compound & system & method & remark & result \\
\hline
O/Cl-Ge(111) (one Cl atop every surface Ge, 1.6 O per nm²) & 1.25 nm² supercell & r2SCAN+rVV10 & a rebuilt layer, which a real surface needn't reach; from a provisional projection & ⟨ICOHP⟩ of O–Ge bonds for an added O atom bound to 2 Ge with at least one of them over 0.6 Å higher than itself -7.06 eV; mean ICOBI per O–Ge bond for added O coordinated to 2 Ge and lying more than 0.6 Å below at least one of them 0.75 \\
reaction Me-amd* → CH3NC(CH3)NCH2* + H* on Ru(10-15) precovered with 17.7 Si per nm² & 1.35 nm² cell, Me-amd: N,N'-dimethylacetamidinate & rev-vdW-DF2 & the surface itself rearranges; the layer is metastable; a lower path, on which other bonds change too, may exist & C-H separation at the saddle point for the dissociating bond 1.98 angstrom; absolute value of the transition-state imaginary frequency, frozen slab 587 cm-1; net Bader charge of the adsorbate at the transition state -1.50 e; ZPE correction to the forward barrier -0.21 eV \\
amorphous In-Ga-Zn oxide (In:Ga:Zn = 3:2:1) & O atom (bonded to 3 In and 1 Ga; 2.31 Å from the defect) at interstitial H (charge +1; as a hydroxyl; nearest metals Ga at 2.4 Å, In at 2.5 Å, In at 2.8 Å, In at 2.9 Å and In at 3.0 Å) & HSE06 on r2SCAN geometries & such values missed their lab check; a learned potential made the glass & C_Q (e²qQ/h) of ¹⁷O 4.25 MHz \\
isolated Ta(ads) at step B (triangular microfacet) of Pd(111) & - & transition-state theory on RPBE & the same calculation in r2SCAN+rVV10 missed its lab check on barriers; the adatom is metastable, as it's lower once it enters or rearranges the surface; the slab's magnetism may be an artefact; the prefactor is assumed, and may be tenfold off & hopping rate per path along the step edge, at its foot, at 25 °C 2.1e+09 s⁻¹; hopping rate per path along the step edge, at its foot, at 100 °C 1.3e+10 s⁻¹; hopping rate per path along the step edge, at its foot, at 250 °C 1.2e+11 s⁻¹; hopping rate per path along the step edge, at its foot, at 400 °C 4.1e+11 s⁻¹ \\
one Re atom on free-standing monolayer 1H-NbS2 with one S vacancy in the upper face & - & RPBE on rev-vdW-DF2 geometries & the same calculation in r2SCAN+rVV10 missed its lab check & adsorption energy at the most stable site, relative to the isolated atom (positive = bound) 4.83 eV; saddle-point energy for permeation relative to the free atom -3.11 eV; energy at the most stable site relative to an adatom on the pristine sheet 0.78 eV; energy of the penetration transition state referenced to the adatom on the pristine sheet 2.51 eV \\
beta-Ga2O3 & Li(i)–Li(Ga) complex, charge 0, spin 1/2, on the Ga site with 4 O at a mean 1.84 Å, about C1 symmetry, nucleus: Ga with 4 O at 1.82 to 1.86 Å, 3.31 Å from the atom with the most spin & PBEsol on HSE06 geometries & a lower, rearranged state exists & C_Q(⁶⁹Ga) 16.1 MHz; local spin population from Voronoi analysis -0.001 electrons \\
Q³ α-cristobalite SiO2(101) surface (4.9 SiOH nm⁻²) & band of the symmetric N-C stretch of CH3 bonded to N (mixed with the torsion of OH bonded to Si; the lower in wavenumber of 2 such; one mode per cell) at the reacting site after the step O-SiMe3* + SiH(NMe2)3 → O-SiH(NMe2)2* + SiMe3(NMe2) (earlier: SiMe3(NMe2) binds at O-H and loses NMe2 as HNMe2), 1.6 nm² surface cell & rev-vdW-DF2 & such values missed their lab check in r2SCAN+rVV10; the product may have lower forms & harmonic frequency ω 927 cm-1 \\
the reaction C2H5* → CH3* + CH2* on Al/Cu-terminated η2-CuAl(001) (axes b < c < a) & - & rev-vdW-DF2 & - & transition-state C–C bond length for the bond being broken 2.25 angstrom; absolute value of the transition-state imaginary frequency, frozen slab 432 cm-1; net Bader charge of the adsorbate at the transition state -0.94 e; ZPE correction to the forward barrier -0.11 eV \\
polar orthorhombic (Pca21) ZrO2 with N on 3.12% of the anion sites and Cl on 3.12% of the anion sites & stress-free, Zr32O60N2Cl2 cell, lowest unconstrained path found for polarization reversal in 32 formula units & DFT (LDA) & not checked against measurements & ferroelectric switching barrier 44.9 meV per formula unit \\
Hf0.5Zr0.5O2 with the monoclinic P21/c structure, N incorporated on 3.12% of anion sites, O-site vacancies (1.56%) providing charge compensation & film constrained in plane to the (001) net of the polar phase, biaxially strained by -2%, own lowest-energy orientation, alloy modeled by one Hf16Zr16O61N2 SQS & r2SCAN+rVV10 & not checked against measurements & shortest axis of the pseudocubic unit cell 4.941 angstrom; intermediate pseudocubic lattice constant 5.143 angstrom; longest pseudocubic lattice parameter 5.366 angstrom \\
bulk self-diffusion of molybdenum & - & DFT-r2SCAN & this method missed its lab check & migration barrier of the Mo self-interstitial 0.04 eV \\
monoclinic ZrO2(010) between TiN(001) electrodes & Ti atom (bonded to 5 N at 2.02 to 2.19 Å and 1 Cl at 2.54 Å; bonded to the added Cl; in the electrode's outer plane) at Cl on O's site (2.3 Å into the monoclinic ZrO2(010) from the electrode's outer plane) in a stack & LAK ΔSCF on r2SCAN geometries & atoms' shifts narrowly missed their lab check; one small model of the interface; the stack has a lower, rebuilt form; includes a wider rearrangement of the stack; the stack's own moments are left out & defect-induced shift in the Ti 2p binding energy of the same atom -0.20 eV \\